First-principles data

Calculations on Mo2GeSe6 in C2/m with LDA (remark: doubtful: it includes the strain energy of another functional's geometry) yield a ΔEf of -0.45 eV per atom.